When LiBaF4 (space group P-1) is calculated with r2SCAN, the mean electron mass is 21.00 electron masses.
We ran r2SCAN+U on MnRhPuO6 (space group C2/c) and found that its mean electron mass is 1.70 electron masses.
We ran r2SCAN+rVV10 on KSb2 (space group C2/m) and found that its mean electron mass is 0.18 electron masses.
We ran r2SCAN on Ca2PtO4 (space group Pbam) and found that its mean electron mass is 1.20 electron masses.
When KNd(NH2)4 (space group C2/c) is calculated with r2SCAN, the mean electron mass is 0.49 electron masses.
When LiEuSiO4 (space group P21/c) is calculated with r2SCAN, the mean electron mass is 19.00 electron masses.
When Cs2VBr5Cl (space group Fmm2) is calculated with r2SCAN+U+rVV10, the mean electron mass is 2.30 electron masses.
When La2Ti3O9 (space group P21) is calculated with r2SCAN, the mean electron mass is 2.50 electron masses.